Computed values

Task: estimate the r2SCAN meta-GGA result for TlRuO$_{3}$ (R$\bar{3}$).
Answer: magnetic moment 0.0 μB per atom

Q: What does r2SCAN+rVV10 give for Ti$_{3}$Te$_{2}$ (I4/mmm)?
A: The magnetic moment is 0.0 μB per atom.

Q: What does r2SCANh give for MgBeB$_{4}$C$_{4}$ (Cm)?
A: The magnetic moment is 0.0 μB per atom.

Task: estimate the r2SCAN meta-GGA result for Ti$_{4}$Fe$_{3}$Rh$_{4}$Sn$_{4}$ (P$\bar{4}$3m).
Answer: magnetic moment 0.1 μB per atom

Task: estimate the r2SCAN meta-GGA result for BiAlO$_{4}$ (I4$_{1}$md).
Answer: magnetic moment 0.0 μB per atom

Q: What does HSE06 hybrid DFT give for Li$_{2}$MnSiO$_{4}$ (Pc)?
A: The magnetic moment is 0.0 μB per atom.

Task: estimate the r2SCAN meta-GGA result for K2Ba2SCl4 (Pmm2).
Answer: magnetic moment 0.0 μB per atom

Q: What does r2SCAN meta-GGA give for Ni2In-type SrF$_{2}$?
A: The magnetic moment is 0.0 μB per atom.

Task: estimate the r2SCAN meta-GGA result for GaGe3N5 (P1).
Answer: magnetic moment 0.0 μB per atom

Task: estimate the r2SCAN+rVV10 result for LaBi3O6 (Cm).
Answer: magnetic moment 0.0 μB per atom

Q: What does r2SCAN meta-GGA give for Ge$_{2}$Si (Cmcm)?
A: The magnetic moment is 0.0 μB per atom.

Q: What does r2SCAN+rVV10 give for BaIn$_{2}$Te$_{2}$Se$_{2}$ (Cccm)?
A: The magnetic moment is 0.0 μB per atom.

Task: estimate the r2SCAN meta-GGA result for AlGe$_{2}$N$_{3}$ (Pnma).
Answer: magnetic moment 0.0 μB per atom

Task: estimate the r2SCAN meta-GGA result for Mn$_{2}$CuHg (Fm$\bar{3}$m).
Answer: magnetic moment 0.0 μB per atom

Q: What does r2SCAN meta-GGA give for AuGaHfO3 (P21/c)?
A: The magnetic moment is 0.0 μB per atom.

Task: estimate the r2SCAN+rVV10 result for NiTiC$_{12}$F$_{6}$ (P$\bar{3}$) (remark: the magnetic order is undecided).
Answer: magnetic moment 0.1 μB per atom

Task: estimate the r2SCAN+rVV10 result for NiScAlS4 (Pnma).
Answer: magnetic moment 0.0 μB per atom

Q: What does r2SCAN meta-GGA give for Gd$_{3}$O$_{4}$ (P$\bar{3}$1m)?
A: The magnetic moment is 0.0 μB per atom.

Task: estimate the r2SCAN meta-GGA result for Mg$_{3}$Co$_{4}$Ge$_{3}$ (P4/mmm).
Answer: magnetic moment 0.0 μB per atom

Task: estimate the r2SCAN+U result for GaF (P4/nmm).
Answer: magnetic moment 0.0 μB per atom

Q: What does r2SCAN+rVV10 give for chalcopyrite-ordered Ga$_{2}$SbAs?
A: The magnetic moment is 0.0 μB per atom.

Q: What does r2SCAN+rVV10 give for La$_{3}$AlO (Pm$\bar{3}$m)?
A: The magnetic moment is 0.0 μB per atom.

Q: What does r2SCAN meta-GGA give for Ca2PtGeP4 (P-1)?
A: The magnetic moment is 0.0 μB per atom.

Task: estimate the r2SCAN+U+rVV10 result for CoInTeO5 (P21/c).
Answer: magnetic moment 0.0 μB per atom